Simulation summary

crystal  space group  case  method  remark  calculated band gap E$_g$ [eV]
Ni$_7$Al  I4/mmm, No. 139  -  PBEsol  -  0.00
MgVO$_2$  C2/m, No. 12  +1% strain applied along the [100] axis  PBEsol  doubtful: the gap is so narrow that the bands may be crossed or inverted  0.03
LaZrAs  P4/nmm  -  HSEsol  -  0.00
CsKTeBr$_4$I$_2$  I-4m2, No. 119  -  optPBE-vdW  -  1.49